formula	space group	case	functional	remark	result
monoclinic Ca2LaNbO6	Pc, No. 7	Ce_Ca, at (0.23, 0.25, 0.75), Wyckoff 2a	r2SCAN with HSE06 band edges	further charges may be stable	zero phonon line (hole capture at charge +1) 3.49 eV; relaxation energy (hole capture at charge +1) 1.03 eV; mean phonon energy (hole capture at charge +1) 73 meV; lower bound on the Huang Rhys factor (hole capture at charge +1) 14.1; classical barrier to nonradiative capture (hole capture at charge +1) 1.47 eV; emission peak if radiative (hole capture at charge +1) 2.46 eV
cubic InAl3Sb4	P-43m, No. 215	V_Sb	r2SCAN+rVV10 with HSE06 band edges	further charges may be stable	zero phonon line (electron capture at charge +1) 0.93 eV; relaxation energy (electron capture at charge +1) 0.39 eV; mean phonon energy (electron capture at charge +1) 12 meV; lower bound on the Huang Rhys factor (electron capture at charge +1) 32.1; classical barrier to nonradiative capture (electron capture at charge +1) 0.19 eV; emission peak if radiative (electron capture at charge +1) 0.54 eV
Y2SiO5	P21/c	interstitial Si	r2SCAN with HSE06 band edges	further charges may be stable	zero phonon line (hole capture at charge -2) 4.84 eV; relaxation energy (hole capture at charge -2) 1.02 eV; mean phonon energy (hole capture at charge -2) 58 meV; lower bound on the Huang Rhys factor (hole capture at charge -2) 17.4; classical barrier to nonradiative capture (hole capture at charge -2) 3.60 eV; emission peak if radiative (hole capture at charge -2) 3.83 eV
sapphire (aluminium oxide)	-	Be_Al	r2SCAN with HSE06 band edges	-	zero phonon line (electron capture at charge 0) 5.96 eV; relaxation energy (electron capture at charge 0) 1.41 eV; mean phonon energy (electron capture at charge 0) 79 meV; lower bound on the Huang Rhys factor (electron capture at charge 0) 17.8; classical barrier to nonradiative capture (electron capture at charge 0) 3.66 eV; emission peak if radiative (electron capture at charge 0) 4.55 eV
rhombohedral Li4SrP2	R-3m, No. 166	C_P	r2SCAN with HSE06 band edges	-	zero phonon line (hole capture at charge -1) 0.97 eV; relaxation energy (hole capture at charge -1) 0.43 eV; mean phonon energy (hole capture at charge -1) 38 meV; lower bound on the Huang Rhys factor (hole capture at charge -1) 11.4; classical barrier to nonradiative capture (hole capture at charge -1) 0.18 eV; emission peak if radiative (hole capture at charge -1) 0.55 eV
hexagonal BABF	P-62c, No. 190	V_Al	r2SCAN with HSE06 band edges	-	zero phonon line (electron capture at charge -2) 4.87 eV; relaxation energy (electron capture at charge -2) 1.22 eV; mean phonon energy (electron capture at charge -2) 87 meV; classical barrier to nonradiative capture (electron capture at charge -2) 2.72 eV; emission peak if radiative (electron capture at charge -2) 3.65 eV; emission width at 300 K (electron capture at charge -2) 0.80 eV
monoclinic Lu(SeO3)F	P2_1/m, No. 11	Hf_Lu	r2SCAN with HSE06 band edges	-	zero phonon line (hole capture at charge 0) 3.62 eV; relaxation energy (hole capture at charge 0) 2.16 eV; mean phonon energy (hole capture at charge 0) 43 meV; lower bound on the Huang Rhys factor (hole capture at charge 0) 50.4; classical barrier to nonradiative capture (hole capture at charge 0) 0.25 eV; emission peak if radiative (hole capture at charge 0) 1.47 eV
tetragonal Sr2RhTaO6	I4/m, No. 87	V_Ta	r2SCAN with HSE06 band edges	further charges may be stable	zero phonon line (electron capture at charge -4) 1.40 eV; relaxation energy (electron capture at charge -4) 0.23 eV; mean phonon energy (electron capture at charge -4) 74 meV; lower bound on the Huang Rhys factor (electron capture at charge -4) 3.0; classical barrier to nonradiative capture (electron capture at charge -4) 1.52 eV; emission peak if radiative (electron capture at charge -4) 1.17 eV